Calculated properties

Q: What does r2SCAN meta-GGA give for Cu4CaO3 (I4/mmm) (remark: the magnetic order is undecided)?
A: The highest magnetic moment on any atom is 0.17 μ_B, the net magnetization is 0.00 T, the magnitude of the spin polarization at the Fermi level is 0.00 % and the energy gain of the FM state over the most stable alternative spin configuration is -1 meV per magnetic atom.

Q: What does r2SCAN meta-GGA give for Ga4Ru6Mn2Mo3Sc (R-3m)?
A: The highest magnetic moment on any atom is 3.36 μ_B, the net magnetization is 0.00 T, the magnitude of the spin polarization at the Fermi level is 0.00 % and the energy gain of the FM state over the most stable alternative spin configuration is -83 meV per magnetic atom.

Q: What does r²SCAN+rVV10 give for Ru2VO7 (P2/c)?
A: The highest magnetic moment on any atom is 1.00 μ_B.

Q: What does r²SCAN+U+rVV10 give for TiCrF8 (P21) (remark: the magnetic order is undecided)?
A: The highest magnetic moment on any atom is 1.56 μ_B, the net magnetization is 0.20 T and the energy gain of the FM state over the most stable alternative spin configuration is 0.0 meV per magnetic atom.

Q: What does r²SCAN+U give for SrLaCuRuO6 (Pc)?
A: The highest magnetic moment on any atom is 1.54 μ_B, the net magnetization is 0.00 T and the energy gain of the FM state over the most stable alternative spin configuration is -18 meV per magnetic atom.

Task: estimate the r²SCAN+U result for MnAl2O4 (manganese aluminate) (Pnma).
Answer: highest magnetic moment on any atom 4.20 μ_B, net magnetization 0.00 T and energy gain of the FM state over the most stable alternative spin configuration -14.7 meV per magnetic atom
Experiment gives MnAl2O4 (spinel, Fd-3m) an ordered moment of 3.3 μB (for Mn, neutron diffraction).

Task: estimate the DFT (PBEsol) result for Th2Cr2LaN6 (I4/mmm).
Answer: highest magnetic moment on any atom 0.67 μ_B, net magnetization 0.00 T, magnitude of the spin polarization at the Fermi level 0.00 % and energy gain of the FM state over the most stable alternative spin configuration -16 meV per magnetic atom

Q: What does r²SCAN+rVV10 give for TcClF3 (P21/c)?
A: The highest magnetic moment on any atom is 1.48 μ_B, the net magnetization is 0.00 T and the energy gain of the FM state over the most stable alternative spin configuration is -31.1 meV per magnetic atom.